Computed values

DFT-r2SCAN gives Ga<sub>2</sub>ZnAu<sub>2</sub>Y (P-3m1) a states at the Fermi level per eV per atom of its element (Y 4d) of 0.99, a states at the Fermi level per eV per atom of its element (Au 5d) of 0.11, a states at the Fermi level per eV per atom of its element (Zn 3d) of 0.010, a states at the Fermi level per eV per atom of its element (Ga 4s) of 0.027 and a states at the Fermi level per eV per atom of its element (Ga 4p) of 0.48.
DFT-r2SCAN predicts that SnNiNb<sub>2</sub> (P4/mmm) has a states at the Fermi level per eV per atom of its element (Nb 4d) of 0.93, a states at the Fermi level per eV per atom of its element (Ni 3d) of 0.90, a states at the Fermi level per eV per atom of its element (Sn 5s) of 0.008 and a states at the Fermi level per eV per atom of its element (Sn 5p) of 0.18.